SiSn [Fm-3m, cubic] / SevenNet-0 (machine-learned potential) / relative total energy (Pmma phase taken as zero) -72.81 meV per atom
moissanite-6H (SiC), P63mc before relaxation / DFT (PBE) / relative total energy (Pmma phase taken as zero) -775.3 meV per atom